With DFT-r2SCAN, we obtain for ScAsTe in Pnma an elastic constant (C44) of 50.0 GPa, an elastic constant (C55) of 42.6 GPa and an elastic constant (C66) of 65.7 GPa.
Calculations on CaMoO3 in No. 2 with r2SCAN+U yield an elastic constant (C44) of 79.2 GPa, an elastic constant (C55) of 64.7 GPa, an elastic constant (C66) of 114 GPa, an elastic constant (C14) of 3.9 GPa, an elastic constant (C15) of -3.9 GPa and an elastic constant (C16) of -0.8 GPa.
Calculations on VW2B4 in Immm with DFT-r2SCAN yield an elastic constant (C44) of 243 GPa, an elastic constant (C55) of 246 GPa and an elastic constant (C66) of 251 GPa.
With DFT-r2SCAN, we obtain for PbCu4(AsO4)3 in No. 2 an elastic constant (C24) of 10.9 GPa, an elastic constant (C25) of -7.3 GPa, an elastic constant (C26) of -2.9 GPa, an elastic constant (C34) of 1.3 GPa, an elastic constant (C35) of -20.6 GPa and an elastic constant (C36) of -5.6 GPa.